1. BaCaAu2 (Amm2): r2SCAN electron occupation of the 5p subshell per barium atom 6.0, band center ε_5p − E<sub>F</sub> of occupied Ba states -14.06 eV, electron occupation of the 5d subshell per gold atom 9.8, band center ε_5d − E<sub>F</sub> of occupied Au states -4.72 eV
2. Gd2Te4O11 (C2/c): r2SCAN electron occupation of the 5d subshell per gadolinium atom 1.1, centre of gravity of the occupied Gd 5d states with respect to the top of the valence band -3.27 eV, electron occupation of the 4f subshell per gadolinium atom 7.1, centre of gravity of the occupied Gd 4f states with respect to the top of the valence band -2.61 eV, electron occupation of the 5s subshell per tellurium atom 1.3, centre of gravity of the occupied Te 5s states with respect to the top of the valence band -8.05 eV
3. monoclinic MgBr<sub>2</sub>·6H<sub>2</sub>O (C2/m): r2SCAN+rVV10 electron occupation of the 2p subshell per oxygen atom 5.1, centre of gravity of the occupied O 2p states with respect to the top of the valence band -4.34 eV, electron occupation of the 1s subshell per hydrogen atom 0.4, centre of gravity of the occupied H 1s states with respect to the top of the valence band -7.16 eV, electron occupation of the 4p subshell per bromine atom 5.6, centre of gravity of the occupied Br 4p states with respect to the top of the valence band -0.64 eV
4. triclinic C<sub>12</sub>H<sub>20</sub>N<sub>2</sub>O<sub>5</sub> (P-1): r2SCAN+rVV10 electron occupation of the 2p subshell per nitrogen atom 3.5, centre of gravity of the occupied N 2p states with respect to the top of the valence band -5.91 eV
5. LaAu4In (F-43m): r2SCAN electron occupation of the 5d subshell per lanthanum atom 2.2, band center ε_5d − E<sub>F</sub> of occupied La states -3.46 eV, electron occupation of the 4f subshell per lanthanum atom 0.2, band center ε_4f − E<sub>F</sub> of occupied La states -2.35 eV, electron occupation of the 5d subshell per gold atom 9.7, band center ε_5d − E<sub>F</sub> of occupied Au states -4.78 eV
6. TaB3 (C2/m): r2SCAN electron occupation of the 5d subshell per tantalum atom 3.9, band center ε_5d − E<sub>F</sub> of occupied Ta states -4.74 eV, electron occupation of the 2p subshell per boron atom 2.5, band center ε_2p − E<sub>F</sub> of occupied B states -6.51 eV
7. orthorhombic BaAuBi<sub>2</sub> (Cmcm): r2SCAN+rVV10 electron occupation of the 5p subshell per barium atom 6.0, band center ε_5p − E<sub>F</sub> of occupied Ba states -14.21 eV, electron occupation of the 5d subshell per gold atom 9.7, band center ε_5d − E<sub>F</sub> of occupied Au states -4.78 eV, electron occupation of the 6s subshell per bismuth atom 1.9, band center ε_6s − E<sub>F</sub> of occupied Bi states -11.06 eV
8. tetragonal LaPt<sub>3</sub>P (P4mm): r2SCAN electron occupation of the 5d subshell per lanthanum atom 2.1, band center ε_5d − E<sub>F</sub> of occupied La states -3.47 eV, electron occupation of the 4f subshell per lanthanum atom 0.2, band center ε_4f − E<sub>F</sub> of occupied La states -2.51 eV, electron occupation of the 5d subshell per platinum atom 8.8, band center ε_5d − E<sub>F</sub> of occupied Pt states -3.78 eV
9. H6TeO6 (P21/c): r2SCAN+rVV10 electron occupation of the 1s subshell per hydrogen atom 0.3, centre of gravity of the occupied H 1s states with respect to the top of the valence band -5.85 eV, electron occupation of the 5s subshell per tellurium atom 0.7, centre of gravity of the occupied Te 5s states with respect to the top of the valence band -10.07 eV, electron occupation of the 5p subshell per tellurium atom 1.4, centre of gravity of the occupied Te 5p states with respect to the top of the valence band -5.71 eV
10. NaCdPO4 (Pnma): r2SCAN electron occupation of the 4d subshell per cadmium atom 9.9, centre of gravity of the occupied Cd 4d states with respect to the top of the valence band -6.00 eV, electron occupation of the 3p subshell per phosphorus atom 1.1, centre of gravity of the occupied P 3p states with respect to the top of the valence band -4.72 eV, electron occupation of the 2p subshell per oxygen atom 5.1, centre of gravity of the occupied O 2p states with respect to the top of the valence band -2.59 eV
11. hexagonal Mg<sub>4</sub>Pt<sub>2</sub>GaSi (P-6m2): r2SCAN electron occupation of the 5d subshell per platinum atom 9.2, band center ε_5d − E<sub>F</sub> of occupied Pt states -4.26 eV, electron occupation of the 4s subshell per gallium atom 1.5, band center ε_4s − E<sub>F</sub> of occupied Ga states -7.01 eV, electron occupation of the 4p subshell per gallium atom 3.1, band center ε_4p − E<sub>F</sub> of occupied Ga states -3.35 eV
12. ScHf2In3 (P4/mmm): r2SCAN electron occupation of the 5p subshell per indium atom 2.3, band center ε_5p − E<sub>F</sub> of occupied In states -2.98 eV